1. GaIr3Y2Si4 (C222), Al_{Si} defect (site 3 of 3), 1 out of 12: PBEsol substitution energy 0.43 eV
2. Hf2ScYP4 (P2/m), As_{P} defect (next to 3 Hf, 1 Sc and 2 Y), 1 out of 16: PBEsol substitution energy 0.51 eV
3. In2Ga5P2As5 (P1), Cd substituting for In (next to 4 As), 1 in 4: vdW-DF (remark: doubtful: it includes the strain energy of another functional's geometry) substitution energy 0.61 eV
4. Sc4Ru2GaSn (R-3m), Pb substituting for Sn, 1 in 4: HSE06 substitution energy 0.76 eV
5. 211 MAX phase vanadium aluminium carbide, O_{C} defect, 1 out of 8: r2SCAN substitution energy -1.91 eV
6. cubic magnesium dioxide, Be_{Mg} defect, 1 out of 16: r2SCAN substitution energy 1.69 eV
7. alpha-VSr2O4, Na_{Sr} defect, 1 out of 10: PBEsol (remark: doubtful) substitution energy 2.41 eV
8. Pd13Si2 (P-1), As_{Si} defect, 1 out of 4: r²SCAN+SOC (remark: doubtful: it includes the strain energy of another functional's geometry) substitution energy 0.91 eV